{"formula": "monoclinic HfO2", "case": "V(O), O site with Hf coordination number 4 and average bond distance 2.20 Å, supercell moment 0 μB for charge 0, 1 μB for charge -1", "xc": "HSE", "remark": "such energies were too low in their lab check", "vertical photoionization energy for electron emission from charge state -1 [eV]": 1.18}